{"compound": "CaMgHfGe2", "space_group": "Cmmm", "method": "DFT-PBEsol", "electronic density of states near the Fermi level (within about 0.4 eV) [states/eV per atom]": 0.345}
{"compound": "ZrTi2SnS8", "space_group": "C2/m", "method": "PBE+D3(BJ)", "electronic density of states near the Fermi level (within about 0.4 eV) [states/eV per atom]": 0.155}
{"compound": "InGaNAs", "space_group": "P3m1", "system": "neutral Ga-on-As antisite, 36-atom cell", "method": "DFT-PBEsol", "electronic density of states near the Fermi level (within about 0.4 eV) [states/eV per atom]": 0.109}
{"compound": "ordered La3In4I0.5Cl0.5", "space_group": "I4/m", "method": "DFT-PBEsol", "electronic density of states near the Fermi level (within about 0.4 eV) [states/eV per atom]": 0.470, "mixing energy relative to La3In4Cl and La3In4I in the I4/mcm structure [meV atom⁻¹]": -8.736}
{"compound": "Ru3Pt5", "space_group": "C2/m", "method": "optB88-vdW", "electronic density of states near the Fermi level (within about 0.4 eV) [states/eV per atom]": 1.102}
{"compound": "Mn2Mo3O8", "space_group": "P63mc", "system": "Cu-on-Mn substitution (3-fold site), substitution level 1/4", "method": "DFT-PBEsol", "remark": "not the ground state; doubtful: this method may have relaxed the cell to another structure than the given one", "electronic density of states near the Fermi level (within about 0.4 eV) [states/eV per atom]": 0.294, "DOS spin polarization near E_F [%]": 39.18, "total magnetization of the cell [Bohr magnetons]": 14, "maximum local spin moment [Bohr magnetons]": 4.217}
{"compound": "ordered PtGe0.25Si0.75", "space_group": "Pm", "system": "neutral Si on the Pt site (site 4 of 4), 32 atoms/cell", "method": "DFT-PBE", "electronic density of states near the Fermi level (within about 0.4 eV) [states/eV per atom]": 0.300}
{"compound": "TiMoS2Te2", "space_group": "P-6m2", "method": "DFT (LDA)", "remark": "doubtful", "electronic density of states near the Fermi level (within about 0.4 eV) [states/eV per atom]": 0.578}
{"compound": "Hf2P3I3", "space_group": "Pm", "method": "PBE+D3(BJ)", "electronic density of states near the Fermi level (within about 0.4 eV) [states/eV per atom]": 0.214}
{"compound": "Ti3Sn", "space_group": "Pm-3m", "system": "neutral Ti on the Sn site, 32 atoms/cell", "method": "DFT-r2SCAN", "electronic density of states near the Fermi level (within about 0.4 eV) [states/eV per atom]": 1.300}
{"compound": "Co9S8 (nonacobalt octasulfide)", "space_group": "I4/mmm", "system": "P-on-S substitution (4-fold site), substitution level 1/16", "method": "LAK", "electronic density of states near the Fermi level (within about 0.4 eV) [states/eV per atom]": 0.446}
{"compound": "AgTeSe2", "space_group": "I4/mmm", "method": "DFT-r2SCAN", "electronic density of states near the Fermi level (within about 0.4 eV) [states/eV per atom]": 0.435}
{"compound": "ZrNi4As2", "space_group": "P42/mnm", "system": "Al-on-Ni substitution, with 12.5% aluminum", "method": "DFT-PBE", "electronic density of states near the Fermi level (within about 0.4 eV) [states/eV per atom]": 0.564}
{"compound": "CoGa3", "space_group": "P42/mnm", "method": "SCAN", "electronic density of states near the Fermi level (within about 0.4 eV) [states/eV per atom]": 0.321}
{"compound": "HfNbC2", "space_group": "R-3m", "system": "Zr-on-Nb substitution, substitution level 1/7", "method": "DFT-PBEsol", "electronic density of states near the Fermi level (within about 0.4 eV) [states/eV per atom]": 0.285}
{"compound": "Ta3TiSi8", "space_group": "C222", "method": "DFT (LDA)", "electronic density of states near the Fermi level (within about 0.4 eV) [states/eV per atom]": 0.311}